According to DFT (r2SCAN), Mg2Zn3Al in R-3m has an elastic constant (C11) of 113 GPa, an elastic constant (C12) of 51.2 GPa, an elastic constant (C13) of 48.8 GPa, an elastic constant (C33) of 121 GPa, an elastic constant (C44) of 25.8 GPa and an elastic constant (C14) of 6.1 GPa.
At the r²SCAN+rVV10 level, AgTa4S8 in Pm shows an elastic constant (C11) of 206 GPa, an elastic constant (C12) of 59.5 GPa, an elastic constant (C13) of 15.8 GPa, an elastic constant (C22) of 202 GPa, an elastic constant (C23) of 16.7 GPa and an elastic constant (C33) of 70.8 GPa.
According to DFT (r2SCAN), ScZrPd2Sn2 in R3m has an elastic constant (C11) of 177 GPa, an elastic constant (C12) of 85.6 GPa, an elastic constant (C13) of 82.6 GPa, an elastic constant (C33) of 178 GPa, an elastic constant (C44) of 42.8 GPa and an elastic constant (C14) of -2.3 GPa.
At the DFT (r2SCAN) level, Sr2MgPt2Sn3 in Cm shows an elastic constant (C46) of 2.0 GPa.
According to DFT (r2SCAN), Ta4Mo3Pt in Pmmm has an elastic constant (C44) of 140 GPa, an elastic constant (C55) of 76.5 GPa and an elastic constant (C66) of 86.0 GPa.
According to DFT (r2SCAN), La2Al2Ge3 in C2/m has an elastic constant (C46) of 0.1 GPa.
At the DFT (r2SCAN) level, Ag2ZnIn2S5 in Cm shows an elastic constant (C44) of 24.3 GPa, an elastic constant (C55) of 22.1 GPa, an elastic constant (C66) of 10.6 GPa, an elastic constant (C15) of -1.6 GPa, an elastic constant (C25) of -3.3 GPa and an elastic constant (C35) of 6.9 GPa.
According to DFT (r2SCAN), Li3Pr2(BO3)3 in P21/c has an elastic constant (C44) of 42.6 GPa, an elastic constant (C55) of 38.5 GPa, an elastic constant (C66) of 52.0 GPa, an elastic constant (C15) of -0.7 GPa, an elastic constant (C25) of -3.4 GPa and an elastic constant (C35) of 0.1 GPa.